clean Co(0001), Sn atom (bonded to 3 Co of the surface) of reacted SnCl4 (split into Sn (on Co) and 4 × Cl (on Co)), coverage 1.19 per nm² | RPBE ΔSCF on r2SCAN+rVV10 geometries (remark: its lab check passed, but had no case like this; its calibration, in a metal, may not carry over; other products may be lower) | Sn 3d5/2 core-level binding energy (CLBE, Fermi-level reference, aligned to one measured peak): 484.75 eV
hydroxylated rutile SnO₂(110) slab, 4.7 terminal OH and 4.7 μ-OH per nm², surface Sn atom (bonded to 5 O, and to O of the adsorbate; 2.0 Å below the adsorbate-free surface's top heavy atom) beside the adsorbed product of the step OH* + CF3COOH → O2CCF3* + H2O, coverage 0.78 per nm² | HSE06 ΔSCF on r2SCAN+rVV10 geometries (remark: its lab check passed, but had no case like this; its calibration, in a metal, may not carry over; the product may have lower forms) | Sn 3d5/2 binding energy (referenced to the vacuum level of the adsorbate-free surface, calibrated to one measured line): 492.59 eV
clean W(110), Sn atom (bonded to 4 N, and to 3 W of the surface) of intact adsorbed Sn(NMe2)4, coverage 0.88 per nm² | PBEsol ΔSCF on r2SCAN+rVV10 geometries (remark: its lab check passed, but had no case like this; its calibration, in a metal, may not carry over; at best metastable, as a reacted form is lower) | Sn 3d5/2 core-level binding energy (CLBE, Fermi-level reference, aligned to one measured peak): 485.39 eV
clean Cu(100), Sn atom (in C6H18N3Sn; bonded to 3 N, and to 2 Cu of the surface) of reacted Sn(NMe2)4 (split into C6H18N3Sn (on Cu) and C2H6N (on Cu)), coverage 0.99 per nm² | RPBE ΔSCF on r2SCAN+rVV10 geometries (remark: its lab check passed, but had no case like this; its calibration, in a metal, may not carry over; other products may be lower) | Sn 3d5/2 core-level binding energy (CLBE, Fermi-level reference, aligned to one measured peak): 485.39 eV
amorphous Al2O3 on amorphous InGaZnO4, added Sn atom (bonded to 5 O at 1.96 to 2.13 Å; 0.5 Å into the amorphous InGaZnO4 from the interface) at Sn on Ga's site with added H (charge +2; 1.1 Å into the amorphous InGaZnO4 from the interface) in a stack | HSE06 ΔSCF (remark: atoms' shifts narrowly missed their lab check; one small model of the interface; includes a wider rearrangement of the stack) | Sn 3d5/2 core level to amorphous InGaZnO₄ VBM energy separation (calibrated to one measured peak): 485.19 eV